DFT results

BaGe4O9 (barium tetragermanate) (P321, No. 150) (temperature: 300) was studied in HSE06, where its κL along the highest-κL direction (BTE, HSE06, 300 K) equals 5.89 W/m-K, its directionally averaged lattice thermal conductivity κL of the isotopically pure crystal at room temperature from the HSE06 phonon BTE equals 3.33 W/m-K, its relative contribution of four-phonon processes to the scattering of heat-carrying modes at room temperature, from the Boltzmann transport equation with HSE06 equals 9.6 %, its phonon mean free path at 50% cumulative lattice thermal conductivity at room temperature (BTE, HSE06) equals 17.9 nm and its component of the lattice thermal conductivity tensor along c at room temperature (DFT-HSE06, BTE) equals 5.89 W/m-K.
Mg2ZnV2O8 (magnesium zinc vanadium oxide) (I-4, No. 82) (temperature: 300) was studied in HSE06, where its κL along the highest-κL direction (BTE, HSE06, 300 K) equals 1.50 W/m-K, its directionally averaged lattice thermal conductivity κL of the isotopically pure crystal at room temperature from the HSE06 phonon BTE equals 1.31 W/m-K, its relative contribution of four-phonon processes to the scattering of heat-carrying modes at room temperature, from the Boltzmann transport equation with HSE06 equals 18.1 %, its phonon mean free path at 50% cumulative lattice thermal conductivity at room temperature (BTE, HSE06) equals 1.7 nm, its κL along a at room temperature (HSE06, BTE) equals 1.50 W/m-K and its lattice thermal conductivity along the b axis at room temperature from the Boltzmann transport equation with HSE06 equals 1.50 W/m-K.